Calculated properties

* Na2Ca2Eu (space group P-3m1): r2SCAN (remark: the magnetic order is undecided) largest local moment 7.39 μ_B, spontaneous magnetization 0.46 T, absolute DOS spin polarization at EF 37 %, FM stabilisation energy against the most favourable competing order 2 meV per magnetic atom
* Cd2OBr2 (space group P-3m1): r²SCAN+rVV10 atomic volume 21.2 Å³/atom
* Ba2NbO4 (space group I4/mmm), (001) surface: r²SCAN+rVV10 E_vac − EF 2.43 eV
* (10-10)-oriented VTiN2 surface (space group P63/mmc): r2SCAN E_vac − EF 3.21 eV
* GaAs: GaAs with 1 B and 2 H added, and 1 Ga removed, in charge state −2, structure d2c1b4: PBEsol E − E_initial -0.76 eV
* 1H-AlCaSi: PBE total magnetic moment per atom 0.00 μB/atom
* (01-12)-oriented ordered Hg0.5Zn0.5O surface (space group R-3m): r²SCAN+rVV10 E_surf 0.58 J/m^2
* PbHf3B (space group Pm-3m): r²SCAN+rVV10 calculated E_gap 0.00 eV
* CsAg3Te2 (space group C2/m): r²SCAN+rVV10 total magnetic moment per atom 0.00 μB/atom
* (001)-oriented GaPt5CsP2 surface (space group P4/mmm): r²SCAN+rVV10 E_surf 0.50 J/m^2
* Cu5KS3 (space group P4/nbm): r2SCAN calculated Eg^dir 0.33 eV
* NiPrAs2 (space group P42/mmc): PBEsol enthalpy of formation -0.91 eV atom⁻¹